Crystal & Symmetry & Functional & Result \\
\hline
Rh$_{7}$Pt$_{4}$Ga & P$\bar{1}$, no. 2 & DFT (r2SCAN) & maximum ρλ over the transport axes 10.0 ×10⁻¹⁶ Ω m² \\
Ba$_{3}$Zn$_{2}$In$_{2}$Sn$_{4}$ & P$\bar{3}$m1, no. 164 & DFT (r2SCAN) & formation enthalpy -0.54 eV per atom \\
Y$_{2}$GaSn$_{2}$ & C2/m, no. 12 & DFT (r2SCAN) & principal component of the electric field gradient at the gallium site 1.16 ×10²¹ V/m²; EFG asymmetry (Ga) 0.48; magnitude of C$_{Q}$(Ga) 4.78 MHz; highest NQR transition frequency for Ga 2.48 MHz \\
TlNpO$_{2}$(CO$_{3}$) & P6$_{3}$/mmc, no. 194 & r2SCAN+U & ΔE$_{hull}$ 0.0 meV per atom; D$_{calc}$ 7.25 g cm⁻³ \\